First-principles data

At the PET-OMAD-S (machine-learned potential) level, GaB4AsSb4 (Cm) (-3.6% biaxial strain parallel to (001), zero out-of-plane strain) shows a total energy per atom referenced to zero strain of 35.30 meV atom⁻¹ and a mean in-plane normal stress in the tension-positive convention of -9.149 GPa.